Computed values

## monoclinic ZrO2 (P21/c), F on O's site next to Sc on Zr's site, charge +1, spin 1/2, on the O site with 3 Zr at a mean 2.09 Å, about C1 symmetry, nucleus: Zr with 7 O at 2.04 to 2.26 Å, 2.26 Å from the atom with the most spin
DD-PBE0 on HSE06 geometries results
remark: the isotropic part lacks core polarization
b(⁹¹Zr) (axial hf coupling, A∥ = a + 2b): 0.47 MHz